First-principles data

amorphous SiO2 with a surface OH density of 4.1 nm⁻², etch step (*O)Si(OH)3 + H2O(g) → *OH + Si(OH)4(g) (H2O breaking the last Si-O back bond; once the site has reacted with 2 H2O), scission of the 1.63 Å bond at the Si with starting Si-O bonds of 1.62, 1.63, 1.63 and 1.63 Å, in-plane cell area 1.45 nm² by transition-state theory on r2SCAN+rVV10 (remark: this method missed its lab check on barriers; a higher saddle may lie on the way; one patch of a glass that a learned potential made; one site of one small amorphous model; the surface is metastable, as it has a lower form) -> log10 of the forward rate per vacant site (s⁻¹) from the gas at a reactant partial pressure of 1 Torr and 250 °C -7.2, log10 of the forward rate per vacant site (s⁻¹) from the gas at a reactant partial pressure of 1 Torr and 600 °C -3.7, log10 of the rate constant in s⁻¹ for passage from the adsorbed state through the TS at 25 °C -13.9, log10 of the rate constant in s⁻¹ for passage from the adsorbed state through the TS at 250 °C -2.9, log10 of the rate constant in s⁻¹ for passage from the adsorbed state through the TS at 600 °C 2.9
amorphous Si3N4 with 4.3 NH2 and 4.3 NH per 100 Å² of surface, reaction N-H* + AlMe2(OiPr) → N-AlMe(OiPr)* + CH4 (AlMe2(OiPr) = isopropoxodimethylaluminium), 1.16 nm² periodic slab, gas held at 10 Pa by transition-state theory on HSE06-D3(BJ)//r2SCAN+rVV10 (remark: r2SCAN+rVV10 missed its lab check on sticking probabilities; its edge-sharing tetrahedra may be unusually reactive; one patch of a glass that a learned potential made; the slab has a lower form; with estimated vibrations) -> log10 of the surface reaction rate constant relative to the adsorbed state, k in s⁻¹, T = 250 °C 0.2
NiSi(010) surface step CH3CH2CHC(ad) → CH3CHCHC(ad) + H(ad) (Ni/Si-terminated, cell edges b < a < c) by harmonic transition-state theory on r2SCAN+rVV10//rev-vdW-DF2 (remark: the same calculation in rev-vdW-DF2 missed its lab check on barriers) -> log10 of the forward rate constant in s⁻¹ at 200 °C 6.4, log10 of the forward rate constant in s⁻¹ at 300 °C 7.6, log10 of the forward rate constant in s⁻¹ at 400 °C 8.5, log10 of the reverse rate constant in s⁻¹ at 300 °C, per site at unit coverages 3.7
polar orthorhombic (Pca21) ZrO2 with Cr on 6.25% of the cation sites and compensating vacancies on 1.56% of the O sites, stress-free, one quasi-random Zr30Cr2O63 cell, uniform polarization reversal with oxygen crossing the cation planes, through Pbcm by HSE06 on r2SCAN+rVV10 geometries (remark: not checked against measurements) -> switching barrier E_b 201.3 meV per formula unit
bare (110) face of tungsten, Mo(C6H6)2 adsorbed on a full inhibitor layer of butanethiol (bound by BuSH → C4H9* + S* + ½ H2; 2.7 per nm²), less one molecule per cell,, cell footprint 1.48 nm² by transition-state theory on rev-vdW-DF2//r2SCAN+rVV10 (remark: not checked against measurements; a structure isn't fully relaxed; the inhibitors move aside, over an unknown barrier; with estimated vibrations) -> Arrhenius E_a for molecular desorption at 250 °C 2.67 eV, 150 °C rate constant for desorption as the intact molecule, as log10(k/s⁻¹) -14.2, 250 °C rate constant for desorption as the intact molecule, as log10(k/s⁻¹) -8.1, 350 °C rate constant for desorption as the intact molecule, as log10(k/s⁻¹) -4.0
hydrogenated amorphous silicon (a-Si:H) containing 10% hydrogen (H12Si108 supercell), reaction Si-H + H2O → Si-OH + H2 of one molecule with one Si-H bond, at one 1.49 Å bond picked as typical, with the attacked Si bonded to H at 1.49, H at 1.49, Si at 2.34 and Si at 2.36 Å, and the leaving H to 1 Si by PBE0-D3(BJ) on r2SCAN+rVV10 geometries (remark: a learned potential made the glass) -> theoretical Γ-point band gap of the cell before the molecule is introduced 2.44 eV, theoretical cell bandgap at the Γ point with the molecule adjacent, prior to reaction 2.39 eV, theoretical supercell bandgap at the Γ point in the transition state 2.42 eV, theoretical E_g(Γ) of the product cell 2.42 eV
a-InGaZnO4 (cooling rate 3 K/ps), In atom (bonded to 6 O at 2.02 to 2.45 Å), quenched sample no. 7, free of defects by LAK on r2SCAN geometries (remark: such values missed their lab check, which had only other elements; a learned potential made the glass) -> QCC C_Q for In-115 177 MHz
SiO2/4H-SiC(11-20), added C atom (bonded to 1 C at 1.37 Å and 2 Si at 1.78 to 1.79 Å; 6.4 Å into the 4H-SiC from the interface) at interstitial C (charge 0; spin moment 2 μB; 6.4 Å into the 4H-SiC from the interface) in a stack by r2SCAN ΔSCF on HSE06 geometries (remark: atoms' shifts narrowly missed their lab check; one small model of the interface; the mean of any spin-split line) -> C 1s core-level shift relative to the mean binding energy inside defect-free 4H-SiC -0.37 eV
Si(100)-(2×1), with one Br on each dimer atom, etch step (*Si)2SiBr2 + HBr(g) → (*Si)SiBr3 + *SiH (HBr breaking the Si-Si back bond; once the site has reacted with 1 HBr), 1.18 nm² cell by transition-state theory on rev-vdW-DF2//r2SCAN+rVV10 (remark: r2SCAN+rVV10 missed its lab check on barriers; a lower path may exist; includes the strain of a crowded layer) -> base-10 logarithm of the forward rate per unoccupied site in s⁻¹, from the gas at 1 Torr, 25 °C -23.9, base-10 logarithm of the forward rate per unoccupied site in s⁻¹, from the gas at 1 Torr, 250 °C -12.7, base-10 logarithm of the forward rate per unoccupied site in s⁻¹, from the gas at 1 Torr, 600 °C -6.6, lg(k/s⁻¹) at 25 °C, reactant already adsorbed -17.8, lg(k/s⁻¹) at 250 °C, reactant already adsorbed -5.4
CH3C(CH2)NC(CH3)NC(CH3)CH3 on Ni-terminated δ-Ni2Si(100), axes b < a < c by rev-vdW-DF2 (remark: this method missed its lab check) -> adsorption energy (negative values indicate binding) -2.90 eV, formation energy E_f with respect to gaseous CH4, NH3 and H2 6.27 eV
the gas-phase dissociative electron attachment e⁻ + SnF(NH2)2 → SnF(NH2) + NH2⁻ by ωB97M-V//ωB97X-D3(BJ) (remark: not checked against measurements) -> 0 K thermochemical limit for the reaction 0.44 eV
t-phase Hf0.5Zr0.5O2 (P42/nmc) with 6.25% Cd (cation-site basis) and 3.12% compensating O vacancies (O-site basis), relaxed lattice parameters and positions (zero stress), one Hf15Zr15Cd2O62 SQS, no configurational averaging by DFT (PBEsol) (remark: the same calculation in r2SCAN+rVV10 missed its lab check; the tetragonal cell is distorted, and is tetragonal only on average) -> mean static dielectric constant at fixed strain 32.3, lowest principal low-frequency permittivity at constant strain, electronic plus ionic 25.9, median principal value of the static relative permittivity tensor, constant strain 32.0, largest principal static dielectric constant at fixed strain 38.9
zinc-blende GaSb, point defect H_Sb, defect charge -2, off-center H resembling an interstitial next to a vacancy, scattering by free carriers excluded, 1e20 defects per cm³ by PBEsol (partly with r2SCAN force constants) + T-matrix and Boltzmann transport (remark: the same calculation in r2SCAN missed its lab check on dopants that give free carriers; from a small supercell, whose images affect the defect strongly; the host's gap nearly or wholly closes in this functional; rough, as an atom is too loosely held to be harmonic) -> mean phonon-defect scattering rate at 0.5 THz (mass perturbation only) 0.062 ns⁻¹, mean phonon-defect scattering rate at 1 THz (mass perturbation only) 1.1 ns⁻¹, mean phonon-defect scattering rate at 1.5 THz (mass perturbation only) 9.4 ns⁻¹, mean phonon-defect scattering rate at 2 THz (mass perturbation only) 37 ns⁻¹, mean phonon-defect scattering rate at 3 THz (mass perturbation only) 21 ns⁻¹
gas-phase reaction SbBr3 + H2O → SbBr2(OH) + HBr by ωB97M-V//PBE0-D3(BJ) (remark: not checked against measurements) -> molar enthalpy of reaction, Δ_rH_m, at 298 K 48.4 kJ/mol, reaction Gibbs free energy at 298 K and 1 bar 46 kJ/mol, reaction Gibbs free energy at 500 K and 1 bar 43 kJ/mol, reaction Gibbs free energy at 700 K and 1 bar 39 kJ/mol
gas-phase silyl group transfer between BCl3 and SiH4 producing BCl2SiH3 and HCl by PBE0-D3(BJ)//ωB97X-D3(BJ) (remark: not checked against measurements) -> ΔH‡(298 K) relative to separated reactants on the singlet surface 158.9 kJ/mol
H-adsorbed Ge(100) (θ = 1.6 H/nm², clean starting surface: p(2×2), buckled dimers), reaction H(g) → H(surface), simulation cell with a 1.28 nm² cross-section parallel to the surface by HSE06//r2SCAN+rVV10 (remark: r2SCAN+rVV10 missed its lab check on metals) -> cumulative average reaction energy up to this coverage, starting from zero -2.87 eV
gas-phase dissociative electron attachment e⁻ + GaCl2(dmae) → GaCl(dmae) + Cl⁻, dmae: 2-dimethylaminoethoxo by r2SCAN-D4//ωB97X-D3(BJ) (remark: not checked against measurements) -> 0 K thermochemical limit for the reaction 0.91 eV
reaction MoH2Cp2* + H* → MoHCp2* + H2* on Si-terminated hexagonal MoSi2(10-11) by RPBE//rev-vdW-DF2 (remark: this method puts whole depositions too far uphill; the surface itself rearranges) -> energy of reaction with all species adsorbed separately 0.36 eV
Ir(111)-(2×2)-O (θ = 1/4, fcc sites), surface Ir atom (bonded to 9 Ir, and to N of the adsorbate; 1.0 Å below the adsorbate-free surface's top heavy atom; one of 2 alike) beside intact adsorbed Ti(NMe2)4, coverage 0.98 × 10¹⁴ cm⁻² by PBEsol ΔSCF on r2SCAN+rVV10 geometries (remark: its lab check passed, but had no case like this; partly dissociated, with a bond stretched by over 18%) -> BE(Ir 4f7/2) relative to the Fermi edge with single-line experimental calibration 60.47 eV, Ir 4f7/2 core-level shift with respect to the substrate line -0.34 eV
4H-SiC (space group P63mc), interstitial Co, 4H polytype, charge +1, spin 1, about C3v symmetry, nucleus: C with 4 Si at 1.89 to 1.95 Å and 1 Co at 2.29 Å, 2.29 Å from the atom with the most spin, mean of 3 alike by HSE06 hybrid DFT -> smallest-magnitude principal component of the carbon-13 HFC tensor 17.7 MHz, A(¹³C) principal value (second largest in magnitude) 17.8 MHz, largest-magnitude principal component of the carbon-13 HFC tensor 27.2 MHz, core polarisation term of the ¹³C isotropic HFCC -1.64 MHz
the gas-phase dissociative electron attachment e⁻ + 1-C6H12 → CH2CHCH2CH2 + C2H5⁻, parent molecule: 1-hexene by r2SCAN-D4//ωB97X-D3(BJ) (remark: not checked against measurements) -> 0 K thermochemical limit for the reaction 3.76 eV
gas-phase electron-impact dissociative ionization e + Ge(SH)3 → Ge(SH)2⁺ + SH + 2e by B2GP-PLYP-D3(BJ)//ωB97X-D3(BJ) (remark: not checked against measurements) -> 0 K thermochemical limit for the reaction 10.24 eV
perovskite SrTiO3 with 1 La and 1 Na both substituting for Sr per 8 formula units, stress-free P-4m2 structure, most stable ordering found, pseudocubic frame with a ≤ b ≤ c by DFT-LDA (remark: the same calculation in r2SCAN+rVV10 missed its lab check; functionals disagree on whether it's polar; omits the quantum motion that keeps real SrTiO3 non-polar) -> soft TO mode frequency for E ∥ a 50 1/cm, soft-mode wavenumber along b 50 1/cm, c-axis soft-mode frequency 66 1/cm, Δε_soft/ε_ion along a 0.47, Δε_soft/ε_ion along b 0.47, soft-mode dielectric strength normalised to the sum over all polar phonons (E ∥ c) 0.13
CH3CH(CH3)OH adsorbed on Cu(111) by detailed balance with unit sticking on optB88-vdW//rev-vdW-DF2 (remark: the same calculation in rev-vdW-DF2 missed its lab check on binding energies) -> log10 k_des (s⁻¹) at 200 °C 10.1, log10 k_des (s⁻¹) at 300 °C 11.1, log10 k_des (s⁻¹) at 400 °C 11.8